At the r²SCAN+rVV10 level, Hf₀.₅Zr₀.₅O₂ in the tetragonal P42/nmc structure with Er replacing 6.25% of the cations, charge-balanced by vacancies on 1.56% of the O sites (epitaxial constraint: polar phase (001), biaxial strain -2%, orientation of lowest energy for this phase, 1 SQS, Hf₁₅Zr₁₅Er₂O₆₃) shows a V per cation of 32.72 Å³ and a σ_in-plane, mean (+ tensile, − compressive) of -7.0 GPa.

At the r²SCAN+rVV10 level, non-polar orthorhombic HfO₂ (space group Pbcn) doped with 18.8 cat.% Ti (fully relaxed Hf₂₆Ti₆O₆₄ supercell, one special quasi-random structure) shows a V per cation of 35.27 Å³.